{"formula": "the gas-phase dissociative electron attachment e⁻ + SiMeF3 → SiF3⁻ + CH3", "xc": "B2GP-PLYP-D3(BJ)//ωB97X-D3(BJ)", "remark": "not checked against measurements", "0 K thermochemical threshold energy [eV]": 1.96}
{"formula": "gas-phase PH₃⁺ formation via e⁻ + W(CO)₄(PH₃) → W(CO)₄ + PH₃⁺ + 2e⁻", "xc": "ωB97M-V//ωB97X-D3(BJ)", "remark": "not checked against measurements", "0 K thermochemical threshold energy [eV]": 11.41}
{"formula": "the gas-phase dissociative ionization e⁻ + ZrI4 → ZrI3⁺ + I + 2 e⁻", "xc": "CCSD(T)//ωB97X-D3(BJ)", "remark": "not checked against measurements; includes a large, rough spin-orbit shift", "0 K thermochemical threshold energy [eV]": 10.74}
{"formula": "polar dissociation of an isolated WCl₃(NH₂) molecule to WCl₃⁺ and NH₂⁻ by electron impact", "xc": "ωB97M-V//ωB97X-D3(BJ)", "remark": "not checked against measurements; a ground state's spin is unsure", "0 K thermochemical threshold energy [eV]": 11.23}
{"formula": "Br atom elimination from FeBr(CO)₄ upon gas-phase electron capture to leave the Fe(CO)₄⁻ anion", "xc": "PBE0-D3(BJ)//ωB97X-D3(BJ)", "remark": "not checked against measurements", "0 K thermochemical threshold energy [eV]": 0.47}
{"formula": "the gas-phase dissociative electron attachment e⁻ + Rh(C5Me5)(CO)2 → Rh(CO)2 + C5Me5⁻", "xc": "PBE0-D3(BJ)//ωB97X-D3(BJ)", "remark": "not checked against measurements", "0 K thermochemical threshold energy [eV]": 2.40}
{"formula": "the gas-phase ion-pair formation e⁻ + GeH3 → GeH2⁺ (as loosely held pieces) + H⁻ + e⁻", "xc": "CCSD(T)//ωB97X-D3(BJ)", "remark": "not checked against measurements", "0 K thermochemical threshold energy [eV]": 10.61}
{"formula": "gas-phase dissociative ionization e⁻ + BH3(OMe2) → BH3⁺ + Me2O + 2 e⁻", "xc": "r2SCAN-D4//ωB97X-D3(BJ)", "remark": "not checked against measurements", "0 K thermochemical threshold energy [eV]": 12.53}
{"formula": "gas-phase dissociative ionization e⁻ + SnH3(NHMe) → SnH3⁺ + NHMe + 2 e⁻", "xc": "r2SCAN-D4//ωB97X-D3(BJ)", "remark": "not checked against measurements", "0 K thermochemical threshold energy [eV]": 10.28}
{"formula": "Co(CO)(NO)⁻ + PH₃⁺ ion-pair channel of gas-phase Co(CO)(NO)(PH₃) under electron impact", "xc": "PBE0-D3(BJ)//ωB97X-D3(BJ)", "remark": "not checked against measurements", "0 K thermochemical threshold energy [eV]": 9.38}
{"formula": "the gas-phase dissociative ionization e⁻ + GeOI2 → GeI2 + O⁺ + 2 e⁻", "xc": "ωB97M-V//ωB97X-D3(BJ)", "remark": "not checked against measurements", "0 K thermochemical threshold energy [eV]": 17.20}
{"formula": "gas-phase dissociative ionization e⁻ + Cu(NEt2) → Cu⁺ + NEt2 + 2 e⁻", "xc": "B2GP-PLYP-D3(BJ)//ωB97X-D3(BJ)", "remark": "not checked against measurements", "0 K thermochemical threshold energy [eV]": 9.86}